low-density a-InGaZnO4 model with ρ = 5.53 g·cm⁻³, Ga atom (bonded to 4 O at 1.81 to 1.86 Å) (the 2nd highest in coupling of 3 such), defect-free, quenched sample 1 | HSE06 on r2SCAN geometries (remark: such values missed their lab check; a learned potential made the glass) | C_Q(⁷¹Ga): 13.0 MHz